Calculations on an S vacancy with added O near the interface of amorphous SiO2 on monolayer MoS2 (within 1L MoS2, 1.5 Å away from interface no. 1) with r2SCAN+rVV10 (remark: one site in one model; not checked against measurements) yield an oxygen binding energy (positive when bound, relative to the free atom) for a charge-conserving reaction at q = 0 of 7.14 eV, a binding energy (positive if bound) relative to a free O atom, Fermi level at the VBM of monolayer MoS2 of 7.14 eV and a binding energy of O relative to the free atom (positive = bound), Fermi energy at the gap centre of monolayer MoS2 of 7.14 eV. With r2SCAN meta-GGA, we obtain for a Ga dangling bond with three N back-bonds plus an added O atom near the interface between Al2O3 and Al0.25Ga0.75N(0001) (Al2O3/Al0.25Ga0.75N interface 1, gallium-polar (0001) orientation of the Al0.25Ga0.75N, 0.8 Å into the Al0.25Ga0.75N) (remark: one site in one model; the site was built around H, so may be tight; a lower structure may be missing; the passivant also bonds to other atoms; not checked against measurements) an oxygen binding energy (positive when bound, relative to the free atom) for a charge-conserving reaction at q = +1 of 2.22 eV, an oxygen binding energy (positive when bound, relative to the free atom) for a charge-conserving reaction at q = 0 of 4.44 eV, an oxygen binding energy (positive when bound, relative to the free atom) for a charge-conserving reaction at q = -1 of 6.73 eV, a binding energy with respect to free atomic oxygen (positive if favorable) for a Fermi level at the Al0.25Ga0.75N valence band edge of 2.22 eV, an O binding energy relative to the gas-phase atom (positive when bound, EF midway between the VBM and CBM of Al0.25Ga0.75N) of 4.50 eV and a BE w.r.t. free O atom (positive = bound, EF at Al0.25Ga0.75N CB edge) of 6.73 eV. With r2SCAN meta-GGA, we obtain for a Ga dangling bond (backed by two As and one O) with added O near the interface of Al2O3 on cation-terminated In0.5Ga0.5As(001) (0.4 Å deep in In0.5Ga0.5As, from interface 1 at its cation-terminated top (001) face bordering Al2O3) (remark: one site in one model; the site was built around H, so may be tight; a lower structure may be missing; the passivant also bonds to other atoms; includes a wider rearrangement of the stack; not checked against measurements) an oxygen binding energy (positive when bound, relative to the free atom) for a charge-conserving reaction at q = -1 of 5.77 eV and a BE w.r.t. free O atom (positive = bound, EF at In0.5Ga0.5As CB edge) of 4.86 eV. With HSE06 hybrid DFT, we obtain for a Ga dangling bond (backed by three N) with added O near the interface of Si3N4 on the polar faces of Al0.25Ga0.75N (0.6 Å into the Al0.25Ga0.75N from interface 1, the metal face, (0001), of Al0.25Ga0.75N against Si3N4) (remark: one site in one model; the site was built around H, so may be tight; a lower structure may be missing; the passivant also bonds to other atoms; not checked against measurements) a binding energy with respect to free atomic oxygen (positive if favorable) for a Fermi level at the Al0.25Ga0.75N valence band edge of 1.77 eV and an O binding energy relative to the gas-phase atom (positive when bound, EF midway between the VBM and CBM of Al0.25Ga0.75N) of 5.49 eV.